When TiAs (P63/mmc) is measured, the formation enthalpy is -35.8 kcal/mol (298 K). Calculations on TiAs (space group P213) with MACE-MPA-0 (machine-learned potential) yield a formation energy of -0.83 eV/atom.

Calculations on tetragonal Ca₂Pt₂Pd₂P₃ (space group I-4m2, No. 119) with vdW-DF3-opt2 (remark: doubtful: it includes the strain energy of another functional's geometry) yield a formation energy of -0.97 eV/atom.